* tetragonal GeSi5 (I-4m2), (100) face, 3.9-Å-thick slab passivated with hydrogen: HSE06@PBE electron affinity 2.63 eV
* rhombohedral ordered Sn0.5Ge0.5S0.5Se0.5 (R3m), (11-20) face, 8.0 Å thin film: DFT-PBEsol electron affinity 3.98 eV
* monoclinic Au2BaO4Pb (C2/m), (010) face, 7.6 Å thin film: DFT-PBE electron affinity 4.61 eV
* BaCO3 (Pnma), (001) surface, 4.4 Å film: PBE+D3 electron affinity 0.84 eV
* ordered WSe1.75S0.25, isolated sheet: hybrid DFT (HSE06) (remark: doubtful) electron affinity 3.28 eV
* monoclinic As2Te3 (C2/m), isolated sheet, 4-layer stack: r2SCAN+D3(BJ) electron affinity 4.33 eV
* monoclinic BiGaO3 (C2/m), (001) face, 13.8 Å thin film: DFT-PBE electron affinity 3.14 eV
* orthorhombic Pb3S2Se (Immm), (001) face, 12.7 Å thin film: DFT-PBEsol electron affinity 3.62 eV
* trigonal Al2HfO6Pb (P-3m1), (11-20) face, 7.0 Å thin film: DFT (LDA) electron affinity 3.19 eV
* wurtzite AlP (P63mc), (11-20) surface, 9.7 Å film: DFT (LDA) electron affinity 3.94 eV
* rhombohedral Pb4Se5Sn (R-3m), (11-20) face, 4.4 Å thin film: DFT-PBE electron affinity 3.30 eV
* orthorhombic Ba2H6Pt (Cmce), (110) face, 10.9 Å thin film: hybrid DFT (HSE06) electron affinity 1.37 eV
* trigonal Ge3Si2Sn (P3m1), (11-20) face, 8.1-Å-thick slab passivated with hydrogen: revPBE electron affinity 3.07 eV
* wurtzite InP, (10-10) face, 7.1 Å thin film: HSE06@PBE electron affinity 3.62 eV [experiment: InP (zinc blende, F-43m): electron affinity = 4.38 eV (300 K)]
* wurtzite MgTe, (11-20) face, 6.8 Å thin film: DFT (LDA) electron affinity 3.18 eV
* Zr2Pt2SeS7, sheet: HSE06@PBE (remark: doubtful) electron affinity 5.00 eV